{"compound": "ScGaAlN3", "space_group": "Cmc2_1, No. 36", "system": "neutral scandium vacancy (V_Sc), 24-atom cell, chemical potentials of the pure elements", "method": "TPSS", "remark": "doubtful: it includes the strain energy of another functional's geometry", "formation energy [eV]": 8.66}
{"compound": "PtSe", "space_group": "P4_2/m, No. 84", "method": "HSE06", "calculated bandgap [eV]": 0.96}
{"compound": "Nb2MoNi", "space_group": "P4/mmm", "system": "(110) surface, 9.1 Å film", "method": "PBEsol", "electron work function [eV]": 4.58}
{"compound": "corundum-type vanadium sesquioxide", "system": "lithium substitutional on vanadium (Li_V), 1 out of 16", "method": "r²SCAN", "substitution energy E_sub [eV]": 0.02}